First-principles data

Calculations on the KCuTe (11-20) surface (space group No. 194) (8.8 Å thick layer) with GGA-PBEsol yield a calculated minimum direct band gap of 1.680 eV.
With GGA-PBEsol, we obtain for a beryllium substitutional on magnesium (BeMg) in Mg<sub>2</sub>CdS<sub>2</sub>Se (space group No. 36) (substituted fraction x = 1/12) an energy of substitution of 1.1 eV.
Calculations on Nb substituting for In in CdIn2O4 (space group I41/amd) (1 in 8) with r²SCAN yield a unit cell dimension a of 6.546 angstrom, a length of lattice vector c of 9.161 angstrom, a mean dopant-site bond length (CN = 6) of 2.086 angstrom and a change in average atomic volume of 0.812 %.
With GW (G0W0@r2SCAN), we obtain for a neutral oxygen vacancy defect (VO) (site 6 of 6) in ScZn<sub>3</sub>AlO<sub>6</sub> (space group No. 160) (33-atom supercell) a calculated widest band gap in the vicinity of the Fermi level of 2.635 eV and a calculated occupied-unoccupied gap of 2.635 eV.
Calculations on neutral interstitial scandium (Sc<sub>i</sub>) in Y<sub>6</sub>ScAlN<sub>8</sub> (space group No. 10) (32-atom supercell) with r²SCAN yield a largest atomic shift in the host crystal of 2.095 angstrom.
Calculations on the Sr<sub>4</sub>Mg<sub>3</sub>Al (110) surface (space group No. 123) (14.3 Å thick layer) with HSE06 yield a work function Φ of 2.8 eV.
Calculations on Ti<sub>3</sub>Ni<sub>2</sub>Si<sub>4</sub> (space group No. 12) with MACE-MPA-0 (machine-learned potential) yield a Hill-averaged shear modulus G<sub>H</sub> of 73.43 GPa, a VRH-averaged elastic modulus E of 188.6 GPa, a Hill-averaged Poisson ratio of 0.284, a speed of sound (longitudinal, polycrystalline) of 6.945 km s⁻¹, a polycrystalline shear wave velocity of 3.812 km s⁻¹ and a Θ<sub>D</sub> (elastic) of 529.7 K.
Calculations on PtNi<sub>5</sub> (space group No. 123) with PET-OMat-S (machine-learned potential) yield a cell volume per atom of 12 Å3/atom.
With N12-SX, we obtain for the MgSeO<sub>4</sub> (100) surface (space group No. 82) (8.1 Å thick layer) an EA of 4.2 eV.
Calculations on a 2D slab of Ca<sub>2</sub>MnBr<sub>6</sub> (space group No. 12) (2-layer-thick film) with rVV10 yield a CBM effective mass of 1.57 m0.
With BLYP, we obtain for a (100) film of Fe2Pd3Ni (about 12 Å thick ({112} on the underlying tetragonal axes), with Mn for the outermost Fe) a net spin moment of 1.4 μB/atom.
With vdW-DF, we obtain for the (100) surface of Co2AgCu (space group I4/mmm) (5.3 Å film) a work function Φ of 4.2 eV.
Calculations on a (001) surface slab of MgRuO<sub>4</sub> (approximately 8 Å in thickness, {101}-oriented in the parent tetragonal frame, sulfur in place of the outermost oxygen) with HSE03 (remark: doubtful: the cells may be in different spin or electronic states, so their differences needn't come from the stated change) yield a net spin moment of 0.3 μB/atom.
Calculations on rock-salt NpS with GGA-PBEsol yield a unit cell dimension a of 5.418 angstrom, a volumetric mass density of 11.24 g/cm³, an average nearest-neighbor distance of 2.709 angstrom and a minimum nearest-neighbour distance of 2.709 angstrom. Measurements on it find a = 5.527 Å (NaCl type, 298 K).
With HSE06, we obtain for the Zr<sub>6</sub>PtPd (100) surface (space group No. 139) (7.0 Å thick layer) a density of states within about 0.2 eV of the Fermi energy of 1.012 states/eV per atom.
With HSEsol, we obtain for Cs2AgAuCl6 (space group I4/mmm) a calculated E<sub>gap</sub> of 1.8 eV.
Calculations on the In<sub>2</sub>GaSb<sub>3</sub> (001) surface (space group No. 12) (16.8 Å thick layer) with HISS yield a work function Φ of 4.6 eV.
With r²SCAN, we obtain for a strontium substitutional on vanadium (Sr<sub>V</sub>) in tetragonal LaVO<sub>4</sub> (substituted fraction x = 1/6) a unit cell dimension a of 7.501 angstrom, a length of lattice vector c of 6.670 angstrom, a mean dopant-site bond length (CN = 4) of 2.358 angstrom and a change in average atomic volume of 2.605 %.
Calculations on La<sub>8</sub>As<sub>2</sub>PNS<sub>3</sub> (space group No. 12) with GGA-PBEsol yield a density of states within about 0.4 eV of the Fermi energy of 0.611 states/eV per atom and an enthalpy of mixing ΔH<sub>mix</sub> from the R-3m end members La<sub>8</sub>P<sub>3</sub>NS<sub>3</sub> and La<sub>8</sub>As<sub>3</sub>NS<sub>3</sub> of 1.597 meV atom⁻¹.
With vdW-DF3-opt1, we obtain for a neutral tellurium antisite on the gold site in AuSn$_{3}$Te$_{4}$ (space group R3m, no. 160) (calculated in a cell of 32 atoms) a density of states within about 0.4 eV of the Fermi energy of 0.324 states/eV per atom.
Calculations on a 2D slab of TeSe<sub>2</sub> with GGA-PBEsol yield an ionization potential (IP) of 5.5 eV.
With r²SCAN, we obtain for MnCoPdAu6 (space group Cm) a volumetric mass density of 15.77 g/cm³, an average nearest-neighbor distance of 2.796 angstrom, a unit cell dimension a of 8.949 angstrom, a b lattice parameter of 4.031 angstrom, a length of lattice vector c of 8.571 angstrom and a cell angle beta (conventional cell) of 107.3 degrees.
Calculations on Hg substituting for Zn in ZnAu2F8 (space group P21/c) (1 in 4) with GGA-PBEsol yield a calculated widest band gap in the vicinity of the Fermi level of 1.802 eV and a calculated occupied-unoccupied gap of 1.802 eV.
Calculations on Sn<sub>4</sub>Si<sub>2</sub>Ge<sub>5</sub>N (space group No. 1) (middle one of the dopant pairs) with r²SCAN (remark: doubtful: the cells may differ in a second way, such as a distortion that only some of them made, so their differences needn't come from the stated change) yield a pair association energy (negative favors association) of -1.451 eV.
With HSE06, we obtain for ZrO<sub>2</sub> (space group No. 12) a unit cell dimension a of 6.146 angstrom, a b lattice parameter of 8.889 angstrom, a length of lattice vector c of 5.728 angstrom, a volumetric mass density of 4.608 g/cm³, an average nearest-neighbor distance of 2.055 angstrom and a cell angle beta (conventional cell) of 121.6 degrees. As measured, ZrO2 (phase not stated) has a density of 5.8 g/cm³ (fused material).
With r2SCAN+SOC, we obtain for a selenium substitutional on tellurium (SeTe) (4-fold site) in ZrTiTe<sub>3</sub> (space group No. 2) (substituted fraction x = 1/18) (remark: doubtful: it includes the strain energy of another functional's geometry) an energy of substitution of -0.7 eV.
With SevenNet-l3i5 (machine-learned potential), we obtain for a neutral Ti vacancy in Ti2MoPd (space group Fm-3m) (32-atom cell, from the pure elements) a defect formation enthalpy ΔH<sub>f</sub> of 2.2 eV.
With HISS, we obtain for the Tl<sub>2</sub>HgSe<sub>2</sub> (010) surface (space group No. 55) (5.7 Å thick layer) an ionization potential (IP) of 5.5 eV.
Calculations on the NaMg<sub>2</sub>AlS<sub>4</sub> (100) surface (space group No. 121) (9.0 Å thick layer) with r²SCAN yield an ionization potential (IP) of 6.2 eV.
With rev-vdW-DF2, we obtain for Zr<sub>2</sub>Ti<sub>2</sub>SeS<sub>7</sub> (space group No. 8) a ΔE<sub>f</sub> of -1.5 eV/atom.
Calculations on Ta<sub>7</sub>Cr (space group No. 166) with HSE06 yield a density of states within about 0.4 eV of the Fermi energy of 1.002 states/eV per atom.
Calculations on the (110) surface of NaCuC2 (space group P4/mmm) (7.9 Å film) with MACE-MPA-0 (machine-learned potential) yield a surface formation energy of 0.4 J m-2.